Q: What does DFT-PBEsol give for LaCr2Ga2 [I4/mmm]?
A: The net magnetization is 0.00 μB/atom.

Task: estimate the DFT-PBEsol result for orthorhombic Co2Ir3Al4 [#47] (spins parallel).
Answer: net magnetization 0.41 μB/atom

Task: estimate the HSE12s result for tetragonal ErLa2O4Cl [#123] (remark: not the ground state).
Answer: net magnetization 0.38 μB/atom

Q: What does PBEsol+SOC give for tetragonal Fe7Co [#139]?
A: The net magnetization is 2.33 μB/atom.

Task: estimate the optB88-vdW result for CsFe2Sb2 [I4/mmm].
Answer: net magnetization 0.74 μB/atom

Q: What does DFT-r2SCAN give for orthorhombic Ni3Fe [#59] (-1% biaxial strain in the (001) plane)?
A: The net magnetization is 1.26 μB/atom.
Experiment gives unstrained Ni3Fe (Cu3Au type, Pm-3m) a saturation moment per atom of 1.2 μB (0 K, ordered state).

Task: estimate the LDA (VWN) result for tetragonal MnFePdNi9 [#99].
Answer: net magnetization 0.92 μB/atom

Task: estimate the DFT-PBEsol result for tetragonal Ti3Au2In [#123] (remark: doubtful).
Answer: net magnetization 0.07 μB/atom